DFT results

[WC] MoHf2ZrSi8 [C222, #21]: density of states within about 0.4 eV of the Fermi level = 0.309 states/eV per atom